DFT results

With WC, we obtain for a two-dimensional crystal of Se₄SnZr a work function φ of 5.88 eV.
With MACE-MPA-0 (machine-learned potential), we obtain for MoN₂Ru (P4/mmm, no. 123) (remark: without LO-TO splitting) a maximum zone-center phonon frequency (no LO-TO splitting) of 244 cm-1.
Calculations on B₆Ba (Pm3̄m, no. 221) (+3% biaxial strain in the (111) plane, other dimensions held) with PET-OMat-S (machine-learned potential) yield a lowest zone-centre optic mode frequency (negative when imaginary) of 147.3 cm-1.
Calculations on Co₂Cu (I4/mcm, no. 140) with PET-OMat-S (machine-learned potential) yield an average volume per atom of 11.8 A^3/atom.